## CsBiCl₆ (#166), with the lattice vectors of CsSbCl₆
r²SCAN results
theoretical minimum direct band gap: 0.836 eV

## Fe₅Co₃NiPd (#8)
r²SCAN results
electronic density of states near the Fermi level (within about 0.2 eV): 0.594 states/eV per atom
spin polarization near the Fermi level: -58.35 %
maximum local spin moment: 3.050 Bohr magnetons

## ZrCoNi₂Al₄ (#123)
r²SCAN results
density ρ: 5.734 g/cm³
mean distance to the closest neighbouring atom: 2.550 Å
unit-cell parameter a: 4.003 Å
cell length c: 6.787 Å
average Zr-site bond length (12 nearest neighbors): 2.806 Å

## KCaTi2O6 (P4/mmm)
r²SCAN results
electronic density of states near the Fermi level (within about 0.2 eV): 0.440 states/eV per atom

## ZnAl₂O₄ spinel, +2.4% equibiaxial strain in (111)
GLLB-SC results
electron effective mass: 0.39 m_0

## Sn₆Al₂PN (#12)
HSE06 results
theoretical E_gap: 0.00 eV

## ZrMnTe₄ (#164), with the lattice vectors of TiMnTe₄
rev-vdW-DF2 results
electronic density of states near the Fermi level (within about 0.2 eV): 0.521 states/eV per atom
spin polarization near the Fermi level: -30.44 %
maximum local spin moment: 2.747 Bohr magnetons

## Mg4Hf4Cu3AgIn4 (P-43m)
PET-MAD-S 1.6 (machine-learned potential) results
B0: 88 GPa